First-principles data

Calculations on a (001)-oriented surface of B20 RuGe [P2_13, no. 198] (9.8 Å film) with DFT (LDA) yield a work function of 4.9 eV.